First-principles data

* lanthanum lutetium sulfide LaLuS3 (space group Cmcm, orthorhombic): r2SCAN shifted to the HSE06 gap refractive index at 589 nm (along a) 2.76, refractive index at 589 nm (along b) 2.69, refractive index at 589 nm (along c) 2.68
* Sn4SiS6 (space group Cc, monoclinic): r2SCAN+rVV10 shifted to the HSE06 gap refractive index at 589 nm (along b) 3.14, refractive index at 589 nm (at 50° from c) 3.20, refractive index at 589 nm (at 14° from a) 3.84
* cerium cadmium aluminum sulfide Ce3CdAlS7 (space group P63, hexagonal): r2SCAN shifted to the HSE06 gap refractive index at 589 nm (across c) 2.35, refractive index at 589 nm (along c) 2.34
* barium cobalt tin oxide BaCo2Sn2O7 (space group C2/m, monoclinic): r2SCAN+U shifted to the HSE06 gap refractive index at 589 nm (nearly perpendicular to the ab plane) 2.08, refractive index at 589 nm (at 5° from a) 2.09, refractive index at 589 nm (along b) 2.10